DFT results

D019 Co3W, [0001] axis strained uniaxially by -1% by PET-OMat-S (machine-learned potential) -> ΔE vs. the undeformed cell 1.631 meV per atom, uniaxial stress (tension positive) -4.479 GPa
CuSrBaO2Se (I4/mmm, tetragonal) by SevenNet-0 (machine-learned potential) -> formation enthalpy -1.80 eV/atom
CuNaF2 (R-3m, rhombohedral) by r2SCAN -> computed smallest valence-to-conduction band gap at the same k-point 2.950 eV
RuCr3 (Immm, orthorhombic) by HSE06 -> lowest optical phonon frequency at Γ (imaginary shown as negative) 138.4 cm-1
chromium(III) fluoride (R-3c, rhombohedral) by HSE06 -> average volume per atom 12.3 Å³/atom
ordered HfZr0.5Ti0.5Si (Fmm2, orthorhombic) by TM -> formation enthalpy -0.83 eV/atom
Sc2S (I4/mmm, tetragonal) by r2SCAN+SOC -> near-Fermi-level density of states (DOS, window half-width ≈ 0.2 eV) 0.685 states/eV per atom
potassium hexafluorotantalate (R-3, rhombohedral) by PBEsol (remark: doubtful) -> electron band mass 7.39 m₀
ordered AuBr0.5I0.5 (P-421m, tetragonal), external pressure of 2 GPa by PET-MAD-S 1.6+D3(BJ) (machine-learned potential) -> average volume per atom 27.3 Å³/atom
Li5NBr2 (Immm), +3.38% shear strain between [010] and [100] by rSCAN -> computed band gap 2.64 eV
GaZn2Ag4Mg (P4/mmm, tetragonal) by r2SCAN -> near-Fermi-level density of states (DOS, window half-width ≈ 0.2 eV) 0.233 states/eV per atom
CoGaGe (F-43m) by HSE06 -> stiffness matrix element C44 47.95 GPa, ν (Hill average) 0.360, longitudinal wave speed c_L in a polycrystal 5.126 km s⁻¹, speed of sound (shear waves, polycrystal) 2.397 km s⁻¹, Debye temperature Θ_D from the average sound velocity 330.1 K
Ta3HfC4 (Pm-3m, cubic) by rSCAN -> near-Fermi-level density of states (DOS, window half-width ≈ 0.2 eV) 0.270 states/eV per atom
LaLi3As2 (P-3m1, trigonal) by LC-ωPBE -> computed smallest valence-to-conduction band gap at the same k-point 5.597 eV
ordered Mg0.5Cd0.5S0.5Se0.5 (R3m, rhombohedral) by N12-SX -> computed smallest valence-to-conduction band gap at the same k-point 2.466 eV
SnC2N4 (Pn-3m) by vdW-DF3-opt2 -> average volume per atom 28.1 Å³/atom